Calculated properties

compound	space group	method	remark	result
LiCu3HfTe4	P-43m	r2SCAN	-	energy above the lowest-energy combination of other phases 36 meV per atom
Mn₆In₂C₃	P4₂/m	r2SCAN	-	energy above the lowest-energy combination of other phases 93 meV per atom; density of states at the Fermi level 0.31 per eV per atom
wurtzite InN	-	r2SCAN+rVV10	-	energy above the lowest-energy combination of other phases -126 meV per atom
Pd2SbTe3	Cm	r2SCAN+rVV10	-	energy above the lowest-energy combination of other phases 27 meV per atom; density of states at the Fermi level 0.34 per eV per atom
GeO₂	Pbca	r2SCAN+rVV10	-	energy above the lowest-energy combination of other phases 67 meV per atom
CsLaTe₂	Cmcm	r2SCAN+rVV10	-	energy above the lowest-energy combination of other phases 35 meV per atom
Al₅Mo₇N₁₄	Cmcm	r2SCAN	-	energy above the lowest-energy combination of other phases 47 meV per atom; density of states at the Fermi level 0.14 per eV per atom
orthorhombic perovskite BaHfS₃	-	r2SCAN+rVV10	-	energy above the lowest-energy combination of other phases -28 meV per atom
Zr30In4BCBi18	P31m	r2SCAN	with spin-orbit coupling	energy above the lowest-energy combination of other phases 27 meV per atom
Mg₃₁Zn₈RuO₄₀	P4/m	r2SCAN	-	energy above the lowest-energy combination of other phases 39 meV per atom; cohesive energy E_c 4.92 eV per atom
AgPdTe₄	P3̄m1	rev-vdW-DF2	-	energy above the lowest-energy combination of other phases 25 meV per atom; density of states at the Fermi level 0.69 per eV per atom
ordered Ta₀.₅Nb₀.₅	P4₂/mmc	r2SCAN	-	energy above the lowest-energy combination of other phases 51 meV per atom; density of states at the Fermi level 0.96 per eV per atom